With r2SCAN+rVV10, we obtain for the (201) surface of C5H8ON2F4 in C2/c a surface energy of 0.15 J/m². With r2SCAN+rVV10, we obtain for the (211) surface of InTe3 in Im-3m a surface energy of 0.31 J/m².